Calculated properties

β-Ga₂O₃, vacancy–tin complex (Vac_{O}–Sn_{Ga}), on the Ga site with 4 O neighbours at a mean 1.84 Å and the O site with 3 Ga neighbours at a mean 1.91 Å, net spin 1 μB at charge +2 and 0 μB at charge +1, in a metastable form at charge +2
functional: HSE
remark: one charge is never the lowest (negative U); the pair isn't bound at some charges; the host also self-traps holes; such barriers missed their lab check, and real ones can be far lower
classical activation energy for hole capture at charge +1, from the CC diagram: 0.01 eV
Marcus-theory energy barrier to hole capture, initial charge +1: 0.01 eV

indium gallium oxide (amorphous, 1 In per 1 Ga), nearest metal to an H on metal at interstitial H (charge -1)
functional: LAK on r²SCAN geometries
remark: such values missed their lab check; a learned potential made the glass; some sites include a lasting rearrangement of the glass; most sites probably have a lower form
mean abs(C_Q) of ⁷¹Ga for 20 sites with Ga as that atom: 19.2 MHz
lower end of the range of unsigned ⁷¹Ga quadrupole couplings C_Q at 20 such gallium sites: 9.5 MHz
maximum absolute ⁷¹Ga quadrupolar coupling constant C_Q among 20 sites where that atom is Ga: 30.2 MHz
std. dev. (1σ) of abs(C_Q) for ⁷¹Ga over 20 sites where the atom is Ga: 6.6 MHz
mean magnitude of the ⁷¹Ga quadrupole coupling constant C_Q over the 7 sites bonded to 3 O and 1 H: 22.4 MHz
mean magnitude of the ⁷¹Ga quadrupole coupling constant C_Q over the 12 sites bonded to 4 O and 1 H: 17.5 MHz

indium gallium oxide (amorphous, 1 In per 5 Ga), In atom (bonded to 6 O; 3.76 Å from the defect) at an O vacancy (charge +2; the missing O was bonded to 1 In and 2 Ga; nearest metals Ga at 2.1 Å, In at 2.3 Å, Ga at 3.1 Å, Ga at 3.5 Å and In at 3.6 Å)
functional: HSE06 on r²SCAN geometries
remark: such values missed their lab check, which had only other elements; a learned potential made the glass
¹¹⁵In quadrupolar coupling constant C_Q: 389 MHz

Si₃H₈* → SiH₃SiH₂* + SiH₃* step on Si-terminated NbSi₂(101̄2) already holding 7.8 CH₃* per nm², 1.53 nm² cell
functional: harmonic transition-state theory on optB88-vdW//rev-vdW-DF2
remark: the same calculation in rev-vdW-DF2 missed its lab check on clean surfaces' barriers; the saddle has no imaginary mode on a rigid slab; the surface itself rearranges; the layer rearranges into a higher form than its reference, and a lower one may exist; may include a further rebuilding of the surface; further bonds break past the saddle
decadic logarithm of the reactive sticking coefficient at 300 °C in the absence of blocking by the layer: -14.0

the reaction H2* → 2 H* on Ir(211) precovered with 1.8 CH2CHCH2 per nm², 1.09 nm² cell
functional: rev-vdW-DF2
remark: not checked against measurements; it may split as it lands
reaction energy at infinite separation of the adsorbed species: -1.41 eV

bixbyite In2O3 (Ia-3), N on O's site, net spin 0 μB at charge +1 and 1 μB at charge 0
functional: DD-r²SCAN
remark: one charge is never the lowest (negative U)
(+1/0) CTL above the VBM: 1.66 eV
(+1/0) CTL below the CBM: 1.86 eV

defective α-AlF₃(011̄2) surface with one AlF₃ added as an ad-unit, reaction Al(OH)3* → Al(OH)3(g) at the added Al atom (originally bonded to 5 F), 1.92 nm² cell
functional: HSE06-D3(BJ)//r²SCAN+rVV10
remark: not checked against measurements; a state is an ion pair, not a neutral adsorbed molecule
energy change on desorption of the etch product: 4.40 eV

Ti(OiPr)4 adsorbed on fluorinated bixbyite Y2O3(111), with 3.1 bridging F per nm², coverage 0.52 per nm², intact
functional: HSE06-D3//r²SCAN+rVV10
remark: not checked against measurements
adsorption energy, negative when adsorption is favourable: -3.52 eV

monoclinic HfO₂ (#14), fluorine–barium complex (F_{O}–Ba_{Hf}), charge -1, on the O site with 3 Hf at 2.04 to 2.14 Å, atom: Ba with 6 O at 2.36 to 2.60 Å and 1 F at 2.42 Å, part of the defect
functional: r²SCAN
ground-state partial charge on barium from Bader analysis: 1.58 e

gas-phase dissociative ionization e⁻ + AlMe2(acac) → AlMe(acac) + CH3⁺ + 2 e⁻, acac: acetylacetonato
functional: CCSD(T)//ωB97X-D3(BJ)
remark: not checked against measurements
thermochemical threshold Eth(0 K): 13.56 eV

the reaction Al(CH3)2Cl* → Al(CH3)2* + Cl* on Al-terminated θ-CuAl2(001) precovered with 6.8 I per nm², 1.46 nm² cell
functional: r²SCAN+rVV10//rev-vdW-DF2
remark: the same calculation in rev-vdW-DF2 missed its lab check on clean surfaces' barriers; the saddle has no imaginary mode on a rigid slab; the surface itself rearranges; any barrier to entering the layer is left out
saddle-point energy with respect to the gaseous reactant: 0.16 eV

free-standing GeO₂(110) thin film (rutile, P42/mnm, 6 cation layers), 2×1 cell, bare, doped with 1 Hf for Ge per 36 Å² cell, dopants in the outermost cation layer
functional: LDA on r²SCAN+rVV10 geometries
remark: the same calculation in r2SCAN+rVV10 missed its lab check
segregation energy from the film's middle (negative if favorable): -0.243 eV per Hf

SnSSe (Se-Sn-S from the top) on PtSe₂ halfway between AbC AbC and AbC BcA stacking, sites lettered from the bottom, anions in capitals, strained to a common lattice
functional: LDA
remark: not checked against measurements; rough, as the gap is nearly or fully closed
relative energy with respect to AbC AbC stacking: 49.61 meV per unit cell
interlayer spacing d (between the facing atomic planes): 2.796 Å
electrostatic potential offset between vacuum plateaus (top minus bottom): 242.3 mV

gaseous SnO(OH)2, name: dihydroxooxotin
functional: G0W0@ωB97X-D3(BJ)//ωB97X-D3(BJ)
ionisation energy of occupied level 1, counted from the highest, degenerate levels grouped: 10.5 eV

H-covered Si(001)-(2×1) with unrebonded SB step edges, apart from the reacting sites, reaction SiH2Cl* + H* → SiH2* + HCl(g) (elimination from an adsorbed fragment; the group's Cl leaves with the other site's H) at two neighbouring atoms of a step's edge (Si-SiH2Cl and Si-H), 4.73 nm² cell
functional: HSE06-D3(BJ)//r²SCAN+rVV10
remark: not checked against measurements; a lower path may exist; the path ends above the lowest product, and the step's own rise may be far lower; the path's product lies well above the lowest
overall energy barrier including desorption (largest rise from any state to a later one): 3.33 eV

amorphous InGaZnO₄ quenched at 3 K/ps, O atom (bonded to 2 In and 1 Ga; to 2 In and 2 Ga without the defect; 1.45 Å from the defect) at an O vacancy (charge +2; the missing O was bonded to 2 In and 1 Ga; nearest metals In at 2.0 Å, Ga at 2.1 Å, Ga at 2.5 Å, In at 2.7 Å and Ga at 3.3 Å)
functional: LAK on r²SCAN geometries
remark: such values missed their lab check; a learned potential made the glass
nuclear quadrupole coupling constant C_Q of ¹⁷O: 4.47 MHz

unpassivated clean GaN(101̄0) surface, reaction AlCl3(g) → AlCl2* + Cl* (dissociative adsorption; AlCl2 goes to the N atom and Cl to the Ga atom) at two top atoms that face each other across a trough (bare Ga and bare N), 1.32 nm² cell
functional: RPBE//r²SCAN+rVV10
remark: not checked against measurements
ΔE_ads before reaction (negative if bound): -2.00 eV
E_rxn (product vs. separated reactants): -1.90 eV

gallium zinc oxide (amorphous, 1 Ga per 1 Zn), O atom (bonded to 2 Ga and 1 Zn at 1.84 to 1.97 Å) (the higher in coupling of 2 such), defect-free, quenched sample 3
functional: r²SCAN with semicore states
remark: such values missed their lab check; a learned potential made the glass
nuclear quadrupole coupling constant C_Q of ¹⁷O: 6.00 MHz

gas-phase oxidative-addition pathway from Ru(C₆H₆) + PH₃ to RuH(C₆H₆)(PH₂)
functional: CCSD(T)//ωB97X-D3(BJ) (ωB97X-V for some structures)
remark: the same calculation in ωB97M-V missed its lab check on activation energies; its basis overbinds saddles with such heavy atoms, so the barrier is probably too low
enthalpy barrier at 298 K with respect to the free reactants on the singlet potential energy surface: -132.2 kJ mol⁻¹

amorphous In₃GaZn₂O₈ with an amorphous HfO₂ overlayer, Hf atom (bonded to 6 O at 1.94 to 2.68 Å; 3.2 Å from the defect's centre; 4.7 Å into the amorphous HfO2 from the interface) at an O vacancy (charge 0; 5.5 Å into the amorphous HfO2 from the interface) in a stack
functional: r²SCAN ΔSCF on HSE06 geometries
remark: atoms' shifts narrowly missed their lab check; one small model of the interface; the frozen core made Hf's shifts 21% too large in test molecules
Hf 4f core-level shift (CLS) referenced to the same atom in the defect-free cell: -0.30 eV

amorphous oxide with a metal composition of In:Ga:Zn = 1:1:2, In atom (bonded to 5 O; 3.64 Å from the defect) at interstitial H (charge -1; as H on metal; nearest metals Ga at 1.7 Å, In at 1.9 Å, Zn at 2.8 Å, Zn at 2.9 Å and Zn at 3.2 Å)
functional: r²SCAN
remark: such values missed their lab check, which had only other elements; a learned potential made the glass; usually not the lowest form at this charge
¹¹⁵In quadrupolar coupling constant C_Q: 261 MHz
quadrupole asymmetry parameter η: 0.07

O-enriched TiN(001)/monoclinic ZrO₂(010)/TiN(001) heterostructure (O excess of 5.5 nm⁻²), Mg on Zr's site (3.2 Å into the monoclinic ZrO2(010) from the electrode's outer plane; nearest its centre are Mg at 0.0 Å, O at 2.0 Å and O at 2.0 Å) in a stack
functional: PBEsol on r²SCAN geometries
remark: atoms' shifts narrowly missed their lab check; one small model of the interface; includes a wider rearrangement of the stack
defect-induced initial-state O 1s binding-energy shift for one atom 2.0 Å from the defect center (lower-valued of 2 site types at that distance): -0.37 eV
defect-induced O 1s BE shift without final-state effects (one atom 2.0 Å from the defect center, higher signed value of the 2 site types there): -0.17 eV
defect-induced initial-state O 1s binding-energy shift averaged over 2 atoms 2.1 Å from the defect center: -0.33 eV
defect-induced O 1s BE shift in the initial-state approximation (one atom, 2.2 Å from the defect center): -0.21 eV
defect-induced O 1s BE shift in the initial-state approximation (one atom, 2.7 Å from the defect center): 0.01 eV
defect-induced O 1s BE shift in the initial-state approximation (one atom, 2.8 Å from the defect center): 0.10 eV

amorphous In-Zn oxide (In:Zn = 1:2), O atom (bonded to 2 In and 3 Zn; 3.29 Å from the defect) at interstitial H (charge -1; as H on metal; nearest metals In at 1.9 Å, In at 2.0 Å, Zn at 2.8 Å, In at 2.9 Å and Zn at 3.1 Å)
functional: HSE06 on r²SCAN geometries
remark: such values missed their lab check; a learned potential made the glass; usually not the lowest form at this charge
nuclear quadrupole coupling constant C_Q of ¹⁷O: -2.96 MHz

a-SiO₂ with 4.1 surface OH sites per nm², etch step (*O)SiF3 + HCl(g) + NH3(g) → *OH + NH3(g) + SiClF3(g) (HCl breaking the last Si-O back bond, with NH3 as the proton's relay; once the site has reacted with 2 HF), at the Si that starts bonded to F at 1.56, F at 1.57, F at 1.57 and O at 1.60 Å, whose 1.60 Å bond breaks, 1.45 nm² cell
functional: HSE06-D3(BJ)//r²SCAN+rVV10 with a ωB97M-V cluster correction
remark: not checked against measurements; a proton is already shared or passed in the adsorbed state; one patch of a glass that a learned potential made; one site of one small amorphous model; the surface is metastable, as it has a lower form
energy of co-adsorption of both molecules prior to reaction (exothermic negative): -1.63 eV